LiPtBi [No. 216], wavelength: 633, thickness: 10; r2SCAN, for the best-conducting or the mean polarisation (remark: above a zero of ε1 at 3.34 eV that is too damped to count); energy of the lowest plasmon for the best-conducting or the mean polarisation: 14.38 eV
Nb6RuPd [No. 200], wavelength: 633, thickness: 10; r2SCAN, for the best-conducting or the mean polarisation; energy of the lowest plasmon for the best-conducting or the mean polarisation: 10.80 eV
PtZnSn [No. 216]; r2SCAN, for the best-conducting or the mean polarisation; energy of the lowest plasmon for the best-conducting or the mean polarisation: 14.75 eV
CaGaAl [No. 187]; r2SCAN, for the best-conducting or the mean polarisation; energy of the lowest plasmon for the best-conducting or the mean polarisation: 13.22 eV
B2 ZrRu [Pm-3m]; r2SCAN, for the best-conducting or the mean polarisation; energy of the lowest plasmon for the best-conducting or the mean polarisation: 11.54 eV
SrCd4 [I4/mmm]; r2SCAN, for the best-conducting or the mean polarisation; energy of the lowest plasmon for the best-conducting or the mean polarisation: 8.24 eV
Sr3Au2 [R-3], wavelength: 633, thickness: 10; PBEsol, for the best-conducting or the mean polarisation (remark: above a zero of ε1 at 3.64 eV that is too damped to count); energy of the lowest plasmon for the best-conducting or the mean polarisation: 7.63 eV
MgCu2Al [No. 225], wavelength: 250, thickness: 10; PBEsol, for the best-conducting or the mean polarisation (remark: above a zero of ε1 at 1.47 eV that is too damped to count); energy of the lowest plasmon for the best-conducting or the mean polarisation: 14.41 eV